Computed values

## zinc-blende ZnS, diffusion of interstitial Ge, q = 0
HSE06 results
remark: this method missed its lab check
migration barrier (in all three dimensions): 0.69 eV